DFT results

Compound	Space group	System	Functional	Remark	Result	experiment
PtPd2NiSi4	Pm	-	r2SCAN+rVV10	doubtful: it includes the strain energy of another functional's geometry	ΔE_f -0.6 eV/atom	-
trigonal LiCaGaAs2	P3m1, no. 156	(11-20) slab, film 4.2 angstroms in thickness	DFT-LDA	-	electron affinity 3.2 eV	-
orthorhombic ordered PbS0.5Se0.5	Pmn21, no. 31	-	PET-OMAD-S (machine-learned potential)	doubtful	bulk modulus K 50 GPa	-
monoclinic VPt2Se6	C2/m, no. 12	-	PBE+D3(BJ)	-	total magnetic moment per atom 0.2 μ_B/atom	-
RuNiAl2	P4/mmm	(110) surface, 4.2 Å film	DFT (r2SCAN)	-	electronic density of states near the Fermi level (within about 0.2 eV) 0.740 states/eV per atom	-
MnFe	Pm-3m	-	DFT (PBEsol)	-	electronic density of states near the Fermi level (within about 0.2 eV) 1.137 states/eV per atom; ⟨v_F⟩ 3.124 10⁵ m/s; spin polarisation in the vicinity of the Fermi level 50.54 %; largest single-site spin moment (m_max) 1.622 μB	-
rhombohedral ordered LiTa0.5Nb0.5O3	R3, no. 146	Mo substituting for Nb, 1 in every 4 substituted	DFT (PBE)	-	cell spin magnetic moment 1 μB	-
RbMoRuAs2	I-4m2	(100) surface, 5.8 Å film	DFT (PBEsol)	doubtful: it includes the strain energy of another functional's geometry	specific surface energy 1.3 J m⁻²	-
Zr3MoC4	R-3m	neutral C vacancy (next to 6 Zr), 32-atom cell	DFT (r2SCAN)	-	electronic density of states near the Fermi level (within about 0.4 eV) 0.256 states/eV per atom	-
ε-InSe	P-6m2	sheet, 2 layers	r2SCAN+rVV10	-	ionization energy 5.9 eV	-
ZrTiN2	P4/mmm	(110) surface, 6.7 Å film	DFT (PBEsol)	-	specific surface energy 1.6 J m⁻²	-
hexagonal ordered W0.5Mo0.5SSe	P-6m2, no. 187	Sb substituting for W, 1 in every 4 substituted	PBE+D3(BJ)	-	lattice parameter a 3.303 Å; lattice parameter c 12.26 Å; doped-site bond distance d_avg, averaged over the 6 nearest neighbours 2.564 Å; relative change in volume per atom 4.143 %	-
C49 titanium disilicide	Cmcm, no. 63	(001) slab, film 5.4 angstroms in thickness	DFT (PBEsol)	-	electronic density of states near the Fermi level (within about 0.2 eV) 0.520 states/eV per atom	-
Co3V2Si4	P-3m1	-	PET-OMat-S (machine-learned potential)	-	bulk modulus K 158 GPa	-
HfZr3O8	Pmm2	Nb substituting for Zr (site 1 of 2), 1 in 6	DFT (PBEsol)	-	cell spin magnetic moment 0.999 μB	-
monoclinic Co3Al4	C2/m, no. 12	(001) slab, film 9.0 angstroms in thickness	DFT (PBEsol)	-	average distance from each atom to its closest neighbor 2.363 Å; slab thickness d between the centres of the outermost atoms 7.411 Å; shortest interatomic distance d_min 2.338 Å	-
MgPb	R-3m	(10-10) surface, 9.3 Å film	DFT (r2SCAN)	-	electron work function 3.7 eV	-
zinc blende gallium phosphide	F-43m, no. 216	(110) slab, film 13.5 angstroms in thickness	PBE+D3(BJ)	-	electron affinity 4.4 eV	electron affinity 3.45 eV (single crystal, (110) face, cleaved surface, approximate preliminary value, photoemission)
NaLiAl2Se4	C2221	neutral F interstitial, 32-atom cell	hybrid DFT (HSE06)	-	calculated largest gap near E_F 2.917 eV; calculated E_LUMO − E_HOMO 0.498 eV; cell spin magnetic moment 1 μB; largest single-site spin moment (m_max) 0.372 μB	-
trigonal MgHgZnTe3	P3m1, no. 156	(11-20) slab, film 4.5 angstroms in thickness	PBE+D3	doubtful: it includes the strain energy of another functional's geometry	specific surface energy 0.3 J m⁻²	-
wurtzite aluminum arsenide	-	Ge substituting for Al, 1 in every 18 substituted	PBE+D3(BJ)	doubtful	cell spin magnetic moment 0.231 μB; largest single-site spin moment (m_max) 0.019 μB	-
NaLi2PS4	I-4	As substituting for S, 1 in 16	LAK	-	cell spin magnetic moment 1 μB; largest single-site spin moment (m_max) 0.376 μB	-
trigonal Nb2VTiN4	P-3m1, no. 164	neutral Nb antisite on the vanadium site, supercell of 32 atoms	DFT (r2SCAN)	-	electronic density of states near the Fermi level (within about 0.4 eV) 0.480 states/eV per atom	-
TaSiC2	P3m1	Al substituting for Si (site 1 of 2), 1 in 8	DFT (PBEsol)	-	electronic density of states near the Fermi level (within about 0.4 eV) 0.223 states/eV per atom	-
Cu6Zn	R-3m	(11-20) surface, 3.8 Å film	DFT (PBEsol)	-	specific surface energy 1.8 J m⁻²	-
La2PbSnO6	R-3	In substituting for Pb, 1 in 4	PET-OMat-S (machine-learned potential)	-	substitution energy E_sub 0.0 eV	-
cubic Li4Na3AgS4	P-43m, no. 215	-	DFT (PBE)	-	hole eff. mass (directional harmonic avg.) 0.811 m_0; isotropic shear modulus μ (Hill approximation) 12.67 GPa; aggregate Young's modulus Y (VRH) 34.13 GPa; highest zone-center phonon frequency of the computed cell 342.2 cm⁻¹; alloy formation enthalpy from the F-43m parent compounds LiAgS and LiNaS 3.255 meV/atom	-
cubic MnFeNi6	Fm-3m, no. 225	-	DFT (PBEsol)	-	lattice parameter a 7.000 Å	-
rhombohedral HfZrCN	R3m, no. 160	(11-20) slab, film 8.1 angstroms in thickness	SevenNet-0 (machine-learned potential)	-	specific surface energy 2.6 J m⁻²	-
monoclinic FeCo3	C2/c, no. 15	-	MACE-MPA-0 (machine-learned potential)	-	bulk modulus K 160 GPa	-
Zn5SeTe4	Imm2	-	DFT (PBEsol)	-	CBM effective mass 0.09 m_0	-
triclinic ordered In0.5Ga0.5P0.25Sb0.5As0.25	P1, no. 1	-	DFT (PBE)	-	calculated energy band gap 0.0 eV	-